CeAg2SnBr8 (P2/m); r2SCAN+rVV10; electric field gradient Vzz at Ag: 3.22 ×10²¹ V/m²; EFG asymmetry parameter η at the Ag site: 0.19; electric field gradient Vzz at Sn: -6.36 ×10²¹ V/m²; EFG asymmetry parameter η at the Sn site: 0.32
Pd₅In₆ (Immm); r2SCAN; interband contribution to ε2 at 3 eV: 9.6; interband contribution to ε2 at 5 eV: 7.2
PaOSCl (R3m); r2SCAN+rVV10 shifted to the HSE06 gap; ordinary refractive index at 589 nm: 2.81; index of refraction along c at a wavelength of 589 nm: 2.46
Sr₄PdIn₃ (Pmm2); r2SCAN; bulk modulus B0: 30 GPa
SrIn₂Ge₂ (P3̄m1); r2SCAN; reflectivity at 450 nm: 59 %; reflectivity at 550 nm: 51 %; reflectivity at 633 nm: 49 %; reflectivity at 650 nm: 49 %
SrRh₁₂Si₆ (R3̄m); r2SCAN; modulus of rigidity (G): 59.9 GPa; modulus of elasticity in tension: 161 GPa; Poisson ratio (ν): 0.34; mass density: 8.57 g/cc; bulk modulus B: 169 GPa; Ranganathan–Ostoja-Starzewski anisotropy index: 1.3
C₁₂H₁₆K₂N₁₂O₁₆Zn (C2/m); r2SCAN+rVV10; electric field gradient Vzz at K: -1.31 ×10²¹ V/m²; EFG asymmetry parameter η at the K site: 0.43; magnitude of CQ(K): 1.91 MHz; highest nuclear quadrupole resonance frequency of potassium: 0.986 MHz; electric field gradient Vzz at Zn: 2.12 ×10²¹ V/m²; EFG asymmetry parameter η at the Zn site: 0.02
Ba2Au6InSi (R-3m); r2SCAN (remark: metallic, and in good metals electrons carry most of the heat); ratio of bulk to shear moduli (K/G): 3.38; P-wave velocity VP: 3.05 km s⁻¹; vt: 1.40 km s⁻¹; Debye-averaged speed of sound: 1.58 km s⁻¹; Debye temp.: 161 K; theoretical minimum κL: 0.38 W/(m K)